DFT results

According to r²SCAN, Co2LaSi (Cmcm, #63) has a La-5d N(EF) per eV per La atom of 0.44, a La-4f N(EF) per eV per La atom of 0.053, a Co-3d N(EF) per eV per Co atom of 0.51 and a Si-3p N(EF) per eV per Si atom of 0.30.

According to r2SCAN+U shifted to the HSE06 gap, F6MoRbZn (Imma, #74) has an index of refraction for a-polarized light (589 nm) of 1.53, a refractive index for 589 nm light polarised parallel to the b-axis of 1.51 and a real part of the refractive index for E ∥ c at 589 nm of 1.51.

According to r2SCAN+U, Br6HgU (P-1, #2) has a formation enthalpy of -1.17 eV/atom.

According to r²SCAN, Mg5Pt6Sc (Cmmm, #65) has a resistivity–mean free path product along the worst axis of 21.3 ×10⁻¹⁶ Ω m².

According to r2SCAN+rVV10, Na2NpI8 (C2/m) has a formation enthalpy of -0.93 eV/atom.

According to r2SCAN+rVV10, Cl4CsRbTl2 (P2/m, #10) has an electron effective mass at 4° from the normal to the bc plane of 0.64 m_0 and an electron mass transverse to that direction of 0.47 m_0.

According to r²SCAN, CaNiSi3 (I4mm, #107) has a resistivity–mean free path product along the worst axis of 20.0 ×10⁻¹⁶ Ω m².

At the r²SCAN level, Au2Mg8Pd (Immm, #71) shows an interband imaginary permittivity ε″ at 0.5 eV of 106, an interband imaginary permittivity ε″ at 0.75 eV of 57, an interband imaginary permittivity ε″ at 1 eV of 29, an interband imaginary permittivity ε″ at 1.25 eV of 19, an interband imaginary permittivity ε″ at 1.5 eV of 13 and an interband imaginary permittivity ε″ at 2 eV of 14.

According to r2SCAN with spin–orbit coupling, Ra3SrSn2O6 (P-3m1) has a SOC-induced valence-band spin splitting of 0.00 meV, a valence-band linear Rashba/Dresselhaus spin-splitting coefficient of 0.00 eV Å, a SOC-induced conduction-band spin splitting of 0.00 meV and a spin-splitting parameter α of the conduction band of 0.00 eV Å.

According to r2SCAN+U, CoF3Rb (Pm-3m, #221) has a ratio of bulk modulus to shear modulus of 1.96, a compressional wave velocity of 5.35 km/s, a S-wave velocity VS of 2.95 km/s, a Debye velocity of 3.28 km/s, a Debye temperature of 405 K and a minimum phonon thermal conductivity of 1.1 W/mK. As measured, it has a longitudinal speed of sound of 5.286 km/s (perovskite (cubic), 295 K, Hill average from single-crystal constants, ultrasonic pulse), a transverse speed of sound of 2.888 km/s (perovskite (cubic), 295 K, Hill average from single-crystal constants, ultrasonic pulse) and a Debye temperature of 397.3 K (perovskite (cubic), 295 K, from elastic constants, from room-temperature elastic constants, Hill average).

At the HSE level, AlMgRhTi (F-43m, #216) shows a computed lowest direct bandgap of 1.84 eV and a computed band gap in the presence of spin-orbit coupling of 1.09 eV.

According to r²SCAN, Ag3In2MgY3 (Amm2, #38) has a stiffness matrix element C11 of 80.2 GPa, a stiffness matrix element C12 of 68.7 GPa, a stiffness matrix element C13 of 62.2 GPa, a stiffness matrix element C22 of 111 GPa, a stiffness matrix element C23 of 43.5 GPa and a stiffness matrix element C33 of 113 GPa.